Task: estimate the DFT-PBEsol result for MoTaN2 in P-6.
Answer: formation energy -0.92 eV per atom

Q: What does PBE+D3 give for InSe in R3m?
A: The formation energy is -0.58 eV per atom.
When it is measured, the formation enthalpy is -118 kJ/mol (rhombohedral, 298 K).

Task: estimate the DFT-PBE result for Sn2KAsBr2 in P-6m2.
Answer: formation energy -0.86 eV per atom

Task: estimate the r2SCAN+rVV10 result for Ge7Si5 in Cm (remark: doubtful: it includes the strain energy of another functional's geometry).
Answer: formation energy 0.01 eV per atom

Q: What does optB88-vdW give for In2Al2NAs3 in Pm (remark: doubtful: it includes the strain energy of another functional's geometry)?
A: The formation energy is -0.33 eV per atom.

Task: estimate the PET-MAD-S 1.6 (machine-learned potential) result for Al3NP2 in P3m1.
Answer: formation energy -0.71 eV per atom

Task: estimate the DFT (LDA) result for PbCo4Fe2Si in R-3m (remark: doubtful: it includes the strain energy of another functional's geometry).
Answer: formation energy -0.01 eV per atom

Task: estimate the PET-OMat-S (machine-learned potential) result for NiPtFeTa in P4mm.
Answer: formation energy -0.23 eV per atom

Q: What does DFT-PBEsol give for TiSi2O6 in C2 (remark: doubtful: it includes the strain energy of another functional's geometry)?
A: The formation energy is -2.83 eV per atom.

Task: estimate the WC result for GeCO4 in P2 (remark: doubtful: it includes the strain energy of another functional's geometry).
Answer: formation energy -1.18 eV per atom

Q: What does PET-OMat-S (machine-learned potential) give for Al2InAs3 in P3m1 (remark: doubtful: it includes the strain energy of another functional's geometry)?
A: The formation energy is 0.11 eV per atom.

Task: estimate the DFT (LDA) result for MgCdZn2O4 in Imm2 (remark: doubtful: the cells may differ in a second way, such as a distortion that only some of them made, so their differences needn't come from the stated change).
Answer: formation energy -1.84 eV per atom

Q: What does DFT-PBEsol give for Ag3Li2 in I4/mmm?
A: The formation energy is -0.15 eV per atom.

Q: What does MACE-MPA-0 (machine-learned potential) give for AlCuRh in Fmmm?
A: The formation energy is -0.21 eV per atom.

Task: estimate the SevenNet-0 (machine-learned potential) result for In2Ni in I4/mcm.
Answer: formation energy -0.16 eV per atom

Q: What does rev-vdW-DF2 give for TaCrSe4 in P-6m2 (remark: doubtful)?
A: The formation energy is -0.61 eV per atom.

Task: estimate the r2SCAN+D3(BJ) result for ordered Cd0.5Mg0.5S0.75Te0.25 in P3m1 (remark: doubtful: it includes the strain energy of another functional's geometry).
Answer: formation energy -1.14 eV per atom

Q: What does DFT-PBE give for Al5ScN6 in R3?
A: The formation energy is -1.41 eV per atom.

Task: estimate the DFT-PBEsol result for AgLa3 in P6_3/mmc.
Answer: formation energy -0.02 eV per atom

Q: What does rVV10 give for WVSTe3 in P3m1?
A: The formation energy is -0.27 eV per atom.

Task: estimate the DFT-PBEsol result for LiO3Cl in P21/m.
Answer: formation energy -0.75 eV per atom
In experiments on LiO3Cl (phase not stated), the formation enthalpy is -88.2 kcal/mol (298 K).

Q: What does DFT-PBE give for BiPO2Se2 in Cmmm?
A: The formation energy is -0.42 eV per atom.

Q: What does DFT-PBE give for Sn2Si3 in R3m?
A: The formation energy is 0.16 eV per atom.

Q: What does MACE-MPA-0 (machine-learned potential) give for WSSe in P-6m2 (remark: doubtful: it includes the strain energy of another functional's geometry)?
A: The formation energy is -0.64 eV per atom.

Q: What does AM05 give for Pb7S4Se3 in R-3m (remark: doubtful: it includes the strain energy of another functional's geometry)?
A: The formation energy is -0.50 eV per atom.

Q: What does PET-OMAD-S (machine-learned potential) give for zirconium nitride in P6_3/mmc?
A: The formation energy is -1.94 eV per atom.
Measurements on ZrN (Fm-3m) find a formation enthalpy of -365.3 kJ/mol (298.15 K).

Task: estimate the BLYP result for InCo2Sb in P2_1 (remark: doubtful: it includes the strain energy of another functional's geometry).
Answer: formation energy 0.37 eV per atom

Task: estimate the DFT-PBE result for VN in P63mc (remark: doubtful).
Answer: formation energy -0.83 eV per atom
In the lab, VN (Fm-3m) shows a formation enthalpy of -217 kJ/mol (298 K).

Q: What does vdW-DF-cx give for Zn3CdMg2O6 in Cm?
A: The formation energy is -1.88 eV per atom.

Task: estimate the rSCAN result for SiCO4 in P6_3mc (remark: doubtful: it includes the strain energy of another functional's geometry).
Answer: formation energy -1.82 eV per atom

Q: What does optB88-vdW give for Pt3S2Se4 in C2/m (remark: doubtful: it relaxed to a cell whose proportions differ from the given one's by over 8%)?
A: The formation energy is -0.43 eV per atom.

Q: What does PET-MAD-S 1.6 (machine-learned potential) give for GeHgTe2 in R-3m?
A: The formation energy is -0.04 eV per atom.